DFT results

[r2SCAN+D3(BJ)] ZrTiB4 (No. 191), (11-20) surface, 7.7 Å thick layer: surface energy per unit area = 4.23 J/m2